Computed values

We ran PBEsol on the band of the antisymmetric C-H stretch of CH3 bonded to three Mo (the lower in wavenumber of 2 such; one mode per cell) at the reacting site after the step NMe2* → NMe* + CH3* (earlier: NMe2 is adsorbed alone) on bare Mo(110) (1.1 nm² cell) (remark: not checked against measurements; the product may have lower forms) and found that its IIR per cell (E ⊥ surface) is 0.0 km/mol.
When the band of the scissor of NH2 bonded to Si (3 modes per cell) at the reacting site before the step N-H* + SiMe3(NMe2) → N-SiMe3* + HNMe2 on 2×1-reconstructed (100) face of silicon with each row consisting of identically oriented NH2–Si–Si–H dimers (A_cell = 1.2 nm²) is calculated with PBEsol (remark: not checked against measurements), the IIR per cell (E ⊥ surface) is 27 km/mol.